- ZrTi4Mn in No. 12: r2SCAN G-modulus 62.5 GPa, Young modulus 161 GPa, Poisson ratio 0.29, volumetric mass density 5.56 g/cm³, K 125 GPa, elastic anisotropy index Aᵁ 0.14
- K2NaGaO3 in Cmme: r2SCAN G-modulus 33.6 GPa, Young modulus 85.6 GPa, Poisson ratio 0.27, volumetric mass density 3.26 g/cm³, K 62.1 GPa, elastic anisotropy index Aᵁ 0.30
- Ba4MgIn3 in No. 123: r2SCAN G-modulus 14.5 GPa, Young modulus 35.4 GPa, Poisson ratio 0.22, volumetric mass density 4.82 g/cm³, K 21.4 GPa, elastic anisotropy index Aᵁ 1.4
- MnSc2TiO6 in No. 146: r2SCAN+U G-modulus 76.1 GPa, Young modulus 200 GPa, Poisson ratio 0.31, volumetric mass density 4.24 g/cm³, K 175 GPa, elastic anisotropy index Aᵁ 0.26